{"compound": "cubic Ba₂TiPdO₆", "space_group": "Fm3̄m", "system": "in the Ba₂ZrPdO₆ lattice", "method": "DD-RSH-CAM", "theoretical E_gap [eV]": 2.1}
{"compound": "tetragonal Fr₃LaF₆", "space_group": "I4/m", "method": "DFT-PBEsol", "theoretical E_gap [eV]": 5.1}
{"compound": "cubic Ti₇InN₂", "space_group": "Fm3̄m", "method": "HSE12s", "theoretical E_gap [eV]": 0.0}
{"compound": "orthorhombic In₄S₄TeSe", "space_group": "Imm2", "system": "shear strain of +1.5% between the [010] and [001] directions", "method": "hybrid DFT (HSE06)", "theoretical E_gap [eV]": 2.4}
{"compound": "RbMgAuS2", "space_group": "Cmme", "method": "hybrid DFT (HSE06)", "theoretical E_gap [eV]": 3.2}
{"compound": "orthorhombic SrMg₂Zr₂O₇", "space_group": "Imm2", "method": "DD-RSH-CAM", "theoretical E_gap [eV]": 6.3}
{"compound": "monoclinic LaLu₃N₂Se₂F₂", "space_group": "Cm", "system": "biaxially strained by +1% in the (010) plane", "method": "MS-B86bl", "theoretical E_gap [eV]": 1.8}
{"compound": "Cd2Be4S5Se", "space_group": "R3m", "method": "hybrid DFT (HSE06)", "theoretical E_gap [eV]": 2.9}
{"compound": "tetragonal Ba₂AuCu", "space_group": "P4/mmm", "method": "r2SCAN+D3(BJ)", "theoretical E_gap [eV]": 0.0}
{"compound": "rhombohedral Y₂In₂AlN₅", "space_group": "R3̄m", "method": "RS-DDH", "theoretical E_gap [eV]": 2.4}
{"compound": "CaTlO6I", "space_group": "P312", "method": "PBEsol+D3", "theoretical E_gap [eV]": 1.1}
{"compound": "monoclinic Cs₂HOCl", "space_group": "P2₁/m", "method": "hybrid DFT (HSE06)", "theoretical E_gap [eV]": 5.1}